Simulation summary

Formula & Symmetry & System & Theory & Remark & Result \\
\hline
amorphous InGaZnO_x (In/Ga/Zn molar ratio 1/4/1) & - & In atom (bonded to 5 O; 3.96 Å from the defect) at an O vacancy (charge 0; the missing O was bonded to 1 In and 2 Ga; nearest metals Ga at 1.8 Å, In at 1.8 Å, Ga at 2.6 Å, Ga at 3.3 Å and Ga at 3.3 Å) & HSE06 on r2SCAN geometries & such values missed their lab check, which had only other elements; a learned potential made the glass & ¹¹⁵In quadrupolar coupling constant C_Q -164 MHz \\
alpha-alumina & - & Os_{Al} defect, charge 0, spin 1/2, about C3 symmetry, nucleus: Al with 6 O at 1.84 to 2.03 Å, 2.69 Å from the atom with the most spin & PBEsol on HSE06 geometries & the isotropic part lacks core polarization & ²⁷Al isotropic hyperfine coupling constant 2.72 MHz; b(²⁷Al) = (A∥ − A_iso)/2 0.92 MHz \\
C diffusion along the Σ17 (530)[001] symmetric tilt grain boundary in bcc Mo & - & - & GGA-PBEsol & the same calculation in r2SCAN missed its lab check & Em of interstitial C along [001] 1.97 eV; Em of interstitial C along [3-50] 1.97 eV \\
α-cristobalite SiO2(101) with 4.9 single silanols per nm² & - & reaction OH* + NH3 → NH2* + H2O (surface group's replacement), 1.63 nm² cell & r2SCAN+rVV10 & not checked against measurements & adsorption energy prior to reaction (negative values indicate binding) -0.73 eV; final-state energy with the by-product desorbed, referenced to the isolated reactants 0.47 eV; reaction energy ΔE at the best site sampled, with reactants and products at infinite separation 0.41 eV; reaction energy from isolated reactants to adsorbed products (before desorption) -0.29 eV; gaseous product desorption energy 0.76 eV \\
a single Al adatom at a B step (with a triangular microfacet) of Hf(0001) & - & - & transition-state theory on r2SCAN+rVV10 with PBEsol's prefactor & this method missed its lab check on barriers; the slab's magnetism may be an artefact & hopping rate per path along the step edge, at its foot, at 25 °C 6700 s⁻¹; hopping rate per path along the step edge, at its foot, at 100 °C 380000 s⁻¹; hopping rate per path along the step edge, at its foot, at 250 °C 3.9e+07 s⁻¹; hopping rate per path along the step edge, at its foot, at 400 °C 5e+08 s⁻¹ \\
oxalic-acid wet-etch step cleaving the Ga-O bond of Ga(OH)2(H2O)-OGa(OH)2(H2O), a cluster representing Ga2O3, in water & - & extra explicit waters: 3, etchant: 1 M, path: new group binds to the metal first & ωB97M-V/C-PCM//B3LYP-D4 & this method missed its lab check; includes the metal's uptake of water; the metal may hold too few waters; forms with a further bridge, which can be much lower, were left out & ΔG(separated reactants → reactant complex) at 25 °C -9.4 kJ mol⁻¹; ΔG_TS1 relative to the sum of the isolated reactants (Ga–O bond making, T = 25 °C) -26.2 kJ mol⁻¹; relative Gibbs energy of intermediate 1 (bond intact, new group other than H2O on the metal center, 25 °C, separated reactants = 0) -65.0 kJ mol⁻¹; ΔGPC relative to isolated reactants (T = 25 °C) -67.6 kJ mol⁻¹ \\
amorphous In-Ga oxide (In:Ga = 1:2) & - & O atom (bonded to 3 Ga at 1.84 to 1.90 Å), defect-free, quenched sample 4 & HSE06 on r2SCAN geometries & such values missed their lab check; a learned potential made the glass & NQCC C_Q for ¹⁷O 5.27 MHz \\
Pca2₁ HfO2:C (3.12% anion-site substitution, 3.12% of O sites vacant for charge compensation) & - & Hf32C2O60 periodic cell, no epitaxial constraint, relaxed lattice & r²SCAN & not checked against measurements & Hill bulk modulus, BH 220 GPa; shear modulus (Voigt–Reuss–Hill average) 109 GPa \\
clean hexagonal La2O3(0001) surface after substitution of 0.8 O nm⁻² by 2 Br each & - & reaction O(surface) + 2 HBr(g) → 2 Br(surface) + H2O(g), 1.20 nm² surface cell & RPBE//r2SCAN+rVV10 & not checked against measurements & mean reaction energy between zero coverage and this coverage -1.82 eV \\
Ga2O3 (amorphous) & - & O atom (bonded to 3 Ga; 3.86 Å from the defect) at interstitial H (charge -1; as a hydroxyl; nearest metals Ga at 2.4 Å, Ga at 2.5 Å, Ga at 2.8 Å, Ga at 3.0 Å and Ga at 3.0 Å) & LAK on r2SCAN geometries & such values missed their lab check; a learned potential made the glass; metals trap two of the electrons; includes a lasting rearrangement of the glass & NQCC C_Q for ¹⁷O 5.69 MHz \\
reaction Cu(P(CH3)3)(acac)* → Cu(CH3C(O)CHC(CH2)O)(P(CH3)3)* + H* on Al-terminated θ-CuAl2(001) precovered with 16.4 H per nm² & - & 1.83 nm² cell, acac: acetylacetonate & harmonic transition-state theory on RPBE//rev-vdW-DF2 & the surface itself rearranges; a bond is so stretched that an adsorbate may be little more than its pieces; the layer rearranges into a higher form than its reference, and a lower one may exist; an adsorbed state may be short-lived; it may split as it lands; may include a further rebuilding of the surface; a lower path, on which other bonds change too, may exist; may be too fast, as any rise to the separated fragments isn't counted; the reactant is unbound in this method, so this means little & log₁₀ of the forward rate constant kf (s⁻¹) at 200 °C -6.8; log₁₀ of the forward rate constant kf (s⁻¹) at 300 °C -3.3; log₁₀ of the forward rate constant kf (s⁻¹) at 400 °C -0.8 \\
IGZO (InGaZnO4) & P2/m & Li_{Zn}–Li_{Zn} center, Ga and Zn ordered in rows, charge -1, spin 1/2, about Cs symmetry, nucleus: Ga with 5 O at 1.88 to 2.12 Å, 1.89 Å from the atom with the most spin & r2SCAN on HSE06 geometries & the isotropic part lacks core polarization; in a test radical the isotropic part was over 25% off the all-electron value & ⁶⁹Ga isotropic hyperfine coupling -103 MHz; axial hyperfine coupling constant b of ⁶⁹Ga (with A∥ = a + 2b) -1.26 MHz \\
H/Ge(001)-(2×1), H-covered everywhere but the reaction site & - & reaction PH2* + H* → PH* + H2(g) (elimination from an adsorbed fragment; the group's H leaves with the other site's H) at neighbouring atoms of two dimers in one row (Ge-PH2 and Ge-H), 2.56 nm² surface cell & transition-state theory on RPBE//r2SCAN+rVV10 & not checked against measurements; a spin crossing wasn't calculated & log10 of k in 1/s for the activated step at a temperature of 300 °C -1.5; log10 of k in 1/s for the activated step at a temperature of 400 °C 0.9; log10 of k in 1/s for the activated step at a temperature of 500 °C 2.8 \\
bare Ta(110) & - & Cl atom (bonded to 3 Ta of the surface; one of 4 alike) of reacted MoCl5 (split into Mo (on Ta) and 5 × Cl (on Ta)), coverage 0.81 per nm² & r2SCAN ΔSCF on r2SCAN+rVV10 geometries & its lab check passed, but had no case like this; other products may be lower & Cl 2p3/2 core-level binding energy relative to EF (calibrated against one experimental peak) 199.59 eV \\
Ti2AlC & P6_3/mmc & Ir_{Ti} defect & r²SCAN & - & QTAIM atomic charge q(Ir) -1.39 e; Ir site moment, m(Ir) 0 μ_B; relaxation volume ΔV_rel -7.2 Å3; d_min(Ir-C) 2.17 Å; d_min(Ir-Al) 2.75 Å \\
4H-SiC & P63mc & Ge on Si's site next to Mg on Si's site, on the hexagonal site of Si and the quasi-cubic site of Si, net spin 2 μB at charge 0 and 1 μB at charge -1 & HSE & the pair isn't bound at some charges & ΔQ (0/-1) 0.71 amu^½ Å; largest single-atom relaxation between charge states 0 and -1 0.06 Å \\